- gaseous BMe3(OH2), name: aquatrimethylboron: CCSD(T)//ωB97X-D3(BJ) (remark: not checked against measurements) vertical ionization energy 10.29 eV, adiabatic ionization energy 8.75 eV
- regular O atom near the interface of amorphous Al2O3 on ZnO(11-20), 0.8 Å into the amorphous Al2O3 from interface 2, total charge +1, reaction: O-H → H on another O, sought towards the channel's middle: HSE06 + transition-state theory with a kT/h prefactor (remark: one path at one site in one model; not checked against measurements) log10 of the zero-point-corrected forward rate per second (at 125 °C) -0.7, log10 of the zero-point-corrected forward rate per second (at 400 °C) 5.1
- zinc-blende GaAs (space group F-43m), P on Ga's site, net spin 0 μB at charge +2 and 1 μB at charge +1: r2SCAN (remark: such values missed their lab check) relaxation energy (charge +2, from the geometry of charge +1) 0.18 eV, Huang Rhys factor (charge +2, from the geometry of charge +1) 9.5, effective phonon energy (charge +2, along the +2/+1 configuration coordinate) 18 meV, relaxation energy (charge +1, from the geometry of charge +2) 0.18 eV, Huang Rhys factor (charge +1, from the geometry of charge +2) 9.6, effective phonon energy (charge +1, along the +2/+1 configuration coordinate) 18 meV
- amorphous Al$_2$O$_3$ with 7.2 OH per 100 Å² of surface, reaction O-H* + Ru(PhEt)(Et-chd) → O-Ru(PhEt)(Et-chd·H)* (Ru(PhEt)(Et-chd) = (1-ethyl-1,4-cyclohexadiene)(ethylbenzene)ruthenium), 1.11 nm² surface unit cell: r2SCAN+rVV10 (remark: not checked against measurements; one patch of a glass that a learned potential made; the slab has a lower form) reaction energy (from the separated reactants to the adsorbed products) -0.38 eV